| Compound | Symmetry | Functional | 300 K resistivity of 8-nm-wide square nanowires calculated with the r²SCAN functional [micro-ohm cm] |
|---|---|---|---|
| Li2PdAs | #216 | DFT (r2SCAN) | 39.1 |
| NdB2C2 | #127 | DFT (r2SCAN) | 34.4 |